First-principles data

tetragonal cesium gold hydride (CsAuH3) (I4/mmm) by DFT-HSE06 → computed bandgap energy 3.80 eV
(100)-oriented tetragonal La-Rh-Ag-Ga compound LaRhAgGa2 surface (P4/nmm), 4.3 Å film by DFT-PBEsol → computed bandgap energy 0.00 eV